Simulation summary

Crystal; Symmetry; Theory; Result
triclinic DyPSeS3; #2; r²SCAN+rVV10; "mean Bader basin volume (Dy) 16.0 Å³; mean Bader basin volume (P) 11.0 Å³; mean Bader basin volume (Se) 32.1 Å³; mean Bader basin volume (S) 29.2 Å³"
triclinic AuSe6Cl2; #2; r²SCAN+rVV10; "mean Bader basin volume (Au) 22.3 Å³; mean Bader basin volume (Se) 26.4 Å³; mean Bader basin volume (Cl) 28.0 Å³"